hydroxylated monoclinic HfO2(-111), with 2.3 terminal OH and 2.3 bridging OH per nm², band of the Hf-Cl stretch of Cl bonded to two Hf (one mode per cell) at the reacting site after the step O-H* + O-HfCl3* → (O)2HfCl2* + HCl (earlier: HfCl4 binds at O-H and loses Cl as HCl), 1.3 nm² cell | DFT (PBEsol) (remark: not checked against measurements; the product may have lower forms) | infrared intensity per cell for polarization perpendicular to the surface 7.8 km/mol
hydroxylated alpha-Al₂O₃ (0001) carrying 15.3 × 10¹⁴ bridging OH/cm², band of the O-H stretch of weakly hydrogen-bonded OH bonded to two Al (2 modes per cell) at the reacting site after the step O-H* + SiCl4 → O-SiCl3* + HCl, 1.4 nm² cell | r2SCAN+rVV10 (remark: not checked against measurements; the product may have lower forms) | infrared intensity per cell for polarization perpendicular to the surface 150 km/mol
Si(100)-(2×1), with one OH and one H on each dimer, and every OH on the same side of the row, band of the bend of OH bonded to Si (one mode per cell) at the reacting site after the step O-H* + MoO2Cl2 → O-MoO2Cl* + HCl, 1.2 nm² cell | r2SCAN+rVV10 (remark: not checked against measurements; this method's intensities are noisy on Si and Ge, and weak ones by twofold or more; the product may have lower forms) | infrared intensity per cell for polarization perpendicular to the surface 98 km/mol
amorphous SiO₂ slab bearing 4.1 OH per square nanometer of surface, band of the O-H stretch of hydrogen-bonded OH bonded to Si (the higher in wavenumber of 2 such; one mode per cell) at the reacting site before the step O-H* + SiMe2(NMe2)2 → O-SiMe(NMe2)2* + CH4, 1.5 nm² cell | rev-vdW-DF2 (remark: not checked against measurements; one small patch, and a learned potential made the glass) | infrared intensity per cell for polarization perpendicular to the surface 11 km/mol
β-Si3N4(0001) with 6.0 NH2 and 6.0 NH per nm², band of the rock of NH2 bonded to Si (the highest in wavenumber of 3 such; one mode per cell) at the reacting site after the step N-H* + Hf(NMe2)4 → N-Hf(NMe2)3* + HNMe2, 1.5 nm² cell | DFT (PBEsol) (remark: not checked against measurements; the product may have lower forms) | infrared intensity per cell for polarization perpendicular to the surface 4.7 km/mol
Ge(100)-(2×1)-H phase with all dimers doubly occupied as H–Ge–Ge–H, band of the rock of CH3 bonded to N (the 2nd highest in wavenumber of 3 such; one mode per cell) at the reacting site after the step Ge-H* + SiMe3(NMe2) → Ge-NMe2* + SiHMe3, 1.3 nm² cell | r2SCAN+rVV10 (remark: not checked against measurements; this method's intensities are noisy on Si and Ge, and weak ones by twofold or more; the product may have lower forms) | infrared intensity per cell for polarization perpendicular to the surface 1.4 km/mol
bilayer-stepped 4H-SiC(0001̄) surface covered with adsorbed hydrogen, band of the antisymmetric deformation of SiH3 bonded to Si (2 modes per cell) at the reacting site after the step SiH2(g) + H* → SiH3* (at a surface Si atom at a step's edge; with very narrow terraces), 2.6 nm² cell | DFT (PBEsol) (remark: not checked against measurements; the product may have lower forms) | infrared intensity per cell for polarization perpendicular to the surface 5.9 km/mol
In₂O₃(111) (bixbyite, hydroxylated, 3.4 bridging OH/nm²), band of the symmetric Mo-O stretch of O bonded to In and Mo (mixed with the skeletal bend at In bonded to six O; one mode per cell) at the reacting site after the step O-H* + MoO2Cl2 → O-MoO2Cl* + HCl, 1.8 nm² cell | DFT (PBEsol) (remark: not checked against measurements; noisy force constants; the product may have lower forms; rough, from few k-points) | infrared intensity per cell, sum of the two in-plane polarizations 14 km/mol
clean Si0.75Ge0.25(001)-2×1, band of the symmetric Si-Cl stretch of Cl bonded to Si (mixed with the Si-Si stretch of SiH bonded to two Cl and Si; one mode per cell) at the reacting site after the step SiH2Cl2(g) → SiHCl2* + H* (at the two atoms of one dimer (bare Si and bare Si)), 2.4 nm² cell | r2SCAN+rVV10 (remark: not checked against measurements; this method's intensities are noisy on Si and Ge, and weak ones by twofold or more; the product may have lower forms) | infrared intensity per cell for polarization perpendicular to the surface 24 km/mol
AlN(101̄0) fully covered with Al–NH₂ and N–H groups (one adsorbate per top-layer Al or N), band of the antisymmetric Al-N stretch of NH bonded to three Al (mixed with the skeletal bend at NH bonded to three Al; one mode per cell) at the reacting site after the step N-H* + Hf(NEtMe)4 → N-Hf(NEtMe)3* + HNEtMe, 0.9 nm² cell | DFT (PBEsol) (remark: not checked against measurements; the product may have lower forms) | infrared intensity per cell for polarization perpendicular to the surface 2.5 km/mol
otherwise H-terminated Si₀.₂₅Ge₀.₇₅(001)-(2×1), band of the symmetric Ge-H stretch of GeH3 bonded to Si (2 modes per cell) at the reacting site after the step Ge2H6(g) → GeH3* + GeH3* (at the two atoms of one dimer (bare Si and bare Si)), 2.5 nm² cell | DFT (PBEsol) (remark: not checked against measurements; the product may have lower forms) | infrared intensity per cell for polarization perpendicular to the surface 45 km/mol